Computed values

Within DFT-PBEsol, Ge4 N8 Si1 Sn1 (space group R3m, no. 160) is found to have a long-wavelength refractive index (mean over directions) of 2.620.
Al1 C2 O6 Rb1 (space group R-3, no. 148) was studied in DFT-PBEsol, where its long-wavelength refractive index (mean over directions) equals 1.615 and its birefringence (extraordinary less ordinary index) equals -0.173.
K1 Rb1 S1 (space group P4_2/mmc, no. 131) was studied in DFT-PBEsol, where its long-wavelength refractive index (mean over directions) equals 1.796 and its birefringence (extraordinary less ordinary index) equals 0.001.
As2 Ba1 Sr2 (space group P-3m1, no. 164) was studied in DFT-PBEsol, where its long-wavelength refractive index (mean over directions) equals 2.775.
MgY2HfO6 (space group R-3) was studied in DFT-PBEsol, where its long-wavelength refractive index (mean over directions) equals 2.054 and its birefringence (extraordinary less ordinary index) equals -0.220.
PbGe3Si2N8 (space group R3m) was studied in DFT-PBEsol, where its long-wavelength refractive index (mean over directions) equals 2.718.
Within DFT-PBEsol, Be1 Te2 Zn1 (space group I-42d, no. 122) is found to have a long-wavelength refractive index (mean over directions) of 2.876 and a birefringence (extraordinary less ordinary index) of -0.034.
Ca1 Li4 N2 (space group I4_1/amd, no. 141) was studied in DFT-PBEsol, where its long-wavelength refractive index (mean over directions) equals 2.473.
Within DFT-PBEsol, Al5 P1 Sb4 (space group I-4, no. 82) is found to have a long-wavelength refractive index (mean over directions) of 3.377.
Ga1 O3 Sc1 (space group R32, no. 155) was studied in DFT-PBEsol, where its long-wavelength refractive index (mean over directions) equals 2.160 and its birefringence (extraordinary less ordinary index) equals -0.074.
Within DFT-PBEsol, Al1 C2 Cs1 O6 (space group R-3, no. 148) is found to have a long-wavelength refractive index (mean over directions) of 1.641 and a birefringence (extraordinary less ordinary index) of -0.141.
Ba2GaTaO6 (space group Fm-3m) was studied in DFT-PBEsol, where its long-wavelength refractive index (mean over directions) equals 2.211 and its birefringence (extraordinary less ordinary index) equals 0.000.